compound, space group, case, theory, remark, direction-averaged residual resistivity per atomic percent in the dilute limit [μΩ cm per at.%]
Re2Al, No. 139, O substituting for Al in an off-center position, LAK + defect scattering theory, not checked against measurements, 27.3